crystal  symmetry  case  theory  remark  effective carrier density derived from the magnitude of the averaged Hall coefficient at 295 K [×10²² cm⁻³]  295 K Hall mobility per nm of MFP [cm² V⁻¹ s⁻¹]
MgZn2-type CsNa2  -  r2SCAN-relaxed structure  r²SCAN+SOC + Boltzmann transport with a constant mean free path  the same calculation in r2SCAN missed its lab check  1.13  1.50
Ni2TiSn  Fm-3m  r2SCAN structure  LAK + Boltzmann transport with a constant mean free path  the same calculation in r2SCAN missed its lab check; the lattice has imaginary phonons at 295 K in one or more functionals  2.00  2.35
CaPdPb  Pnma  r²SCAN geometry, b < a < c setting  PBEsol + Boltzmann transport with a constant mean free path  the same calculation in r2SCAN missed its lab check  3.43  0.942
Td-NbIrTe4  Pmn21  r2SCAN structure, axes a < b < c  r²SCAN+SOC + Boltzmann transport with a constant mean free path  the same calculation in r2SCAN missed its lab check; without dispersion, so weakly bound layers or chains may lie too far apart; its Fermi surface is small, so slight doping could change this greatly; so anisotropic that a polycrystal's value can lie far from the mean  0.153  2.09
YPtGe  Pnma  r²SCAN geometry, b < a < c setting  r²SCAN + Boltzmann transport with a constant mean free path  this method missed its lab check; so anisotropic that a polycrystal's value can lie far from the mean  2.80  1.28
L12 TaRh3  Pm-3m  r2SCAN structure  r²SCAN + Boltzmann transport with a constant mean free path  this method missed its lab check; the bands' parts of the mean Hall coefficient nearly cancel, so unequal scattering could change even its sign  6.15  1.02
Ni5Ga3  Cmmm  r2SCAN structure, axes c < a < b  HSE06 + Boltzmann transport with a constant mean free path  the same calculation in r2SCAN missed its lab check  2.72  1.76
BaGaGe  P6_3/mmc  r2SCAN-relaxed structure  LAK + Boltzmann transport with a constant mean free path  the same calculation in r2SCAN missed its lab check  2.22  1.06